Computed values

[the Bethe-Salpeter equation (on r²SCAN's bands)] AgScF6 (space group P21/c): binding energy of the lowest singlet exciton by the Bethe-Salpeter equation = 1.583 eV, separation of the first bright exciton from the lowest singlet = 601 meV, total oscillator strength of the first bright exciton = 0.79 per nm³, best-polarised oscillator strength of the first bright exciton = 2.4 per nm³, height of the lowest singlet exciton above the lowest triplet = 518.4 meV
[the Bethe-Salpeter equation (on r²SCAN's bands)] CaHg2TiCl6 (space group Fm-3m): binding energy of the lowest singlet exciton by the Bethe-Salpeter equation = 0.349 eV, height of the first bright exciton above the lowest singlet = 33 meV, total oscillator strength of the first bright exciton = 2.35 per nm³, best-polarised oscillator strength of the first bright exciton = 2.3 per nm³, height of the lowest singlet exciton above the lowest triplet = 127.6 meV
[HSE] AgAlGeSe4 (space group I-4): calculated least direct gap = 2.60 eV
[r²SCAN] ThMoB4 (space group Cmmm): formation energy = -0.6 eV/atom
[r²SCAN] WC-type HfS: formation energy = -1.7 eV/atom
[r²SCAN] L21 Pd2TiAl: calculated band gap = 0.0 eV
[r²SCAN] TlIClF (space group P21/m): electronic permittivity = 4.17
[r²SCAN] TlAu(CN)4 (space group C2/m): electronic permittivity by r2SCAN = 2.78
[r²SCAN] Ac-Pd-Au compound AcPdAu (space group P63/mmc): magnetic moment = 0.0 μB/atom
[r²SCAN] strontium copper germanide SrCuGe (space group P-6m2): formation energy = -0.5 eV/atom
[HSE] PbBiOF3 (space group Pmm2): calculated least direct gap = 4.05 eV
[r²SCAN] LaBeN2 (space group I-42d): highest vibration at Γ, without the longitudinal shift = 613 cm⁻¹, lowest optical vibration = -67 cm⁻¹